Compound & Symmetry & Case & Method & Remark & Total magnetic moment per atom [μB/atom] \\
\hline
tetragonal VWO5 & P4/n & - & HSE06 & - & 0.14 \\
monoclinic Li4MgCdCo2N4 & Pm & - & PBEsol+SOC & not the ground state & 0.44 \\
monoclinic AgRh5Co6Al4 & Cm & - & HSEsol & - & 0.82 \\
monoclinic CsTiTe2 & C2/c & - & LDA & - & 0.25 \\
tetragonal Fe4Pt5 & I4/mmm & - & HISS & doubtful: the cells may be in different spin or electronic states, so their differences needn't come from the stated change & 1.79 \\
KMnTe2 & I-4m2 & (100) surface, 4.3 Å film & PBEsol & - & 1.00 \\
orthorhombic MnFe3Co(110) surface & Imm2 & 6.0 Å thick film & mBEEF & - & 2.69 \\
rhombohedral KRhF6(11-20) surface & R-3m & 11.3 Å thick film & r²SCAN & - & 0.25 \\
Rh2Co & - & (0001)-oriented film, approximately 13 Å thick, {111} in cubic notation, with silver replacing the outermost rhodium & HSE06 & doubtful & 0.98 \\
monoclinic CsCaMnCl6(100) surface & C2 & 6.9 Å thick film & HSE06 & - & 0.44 \\
TiFePt2 & - & (100)-oriented film, approximately 8 Å in thickness, {110}-oriented in the parent tetragonal frame, nickel in place of the outermost iron & LDA & doubtful & 0.25 \\
tetragonal ErPdAsP & P4/nmm & - & r²SCAN & - & 0.66 \\